First-principles data

compound; space group; method; ρ [g/cm3]; energy above the convex hull of competing phases [meV/atom]; cohesive energy (E_coh) [eV per atom]
InGaSe2; R3m; r2SCAN meta-GGA; 5.04; 30; 3.23